According to DFT-PBEsol, a (001)-oriented surface of monoclinic ordered Sn₀.₅Ge₀.₅O₂ (space group P2₁/c) (9.8 Å film) has an ionization energy of 7.56 eV. According to DFT (LDA), a (001)-oriented surface of monoclinic YNbO₄ (space group P2/c) (10.5 Å film) has an ionization energy of 7.33 eV. According to PBEsol+D3(BJ), a (100)-oriented surface of tetragonal ordered Sn₀.₅Si₀.₅O₂ (space group P-42₁m) (6.7 Å film) has an ionization energy of 7.72 eV. At the DFT-PBEsol level, a (001)-oriented surface of monoclinic RbBSe₃ (space group P2₁/c) (8.9 Å film) shows an ionization energy of 4.61 eV. At the DFT-PBEsol level, a (010)-oriented surface of monoclinic Na₂Ag₃Cl₅ (space group C2/m) (5.9 Å film) shows an ionization energy of 5.38 eV. At the DFT-PBE level, the (010) surface of M-type LuTaO4 (space group C2/c) (5.4 Å film) shows an ionization energy of 7.14 eV. At the hybrid DFT (HSE06) level, a (111)-oriented surface of diamond (C) (8.2 Å film, hydrogen-capped) shows an ionization energy of 4.33 eV. According to DFT-PBE, the (11-20) surface of Sc2OSeTe (space group R3m) (5.5 Å film) has an ionization energy of 5.04 eV. According to r²SCAN+D3(BJ), a nanosheet of monoclinic ordered SnS₀.₇₅Se₁.₂₅ (space group Pm) (2 layers) (remark: doubtful) has an ionization energy of 6.27 eV. At the DFT-PBEsol level, a (001)-oriented surface of monoclinic SnGe₂O₆ (space group C2/c) (7.9 Å film) shows an ionization energy of 7.20 eV. At the r²SCAN+rVV10 level, a (11-20)-oriented surface of trigonal ordered Ga₀.₅Al₀.₅Sb (space group P3m1) (8.8 Å film) shows an ionization energy of 5.15 eV. At the r²SCAN+rVV10 level, a nanosheet of orthorhombic PbSnS₂ (space group Amm2) (2 layers) (remark: doubtful) shows an ionization energy of 3.44 eV.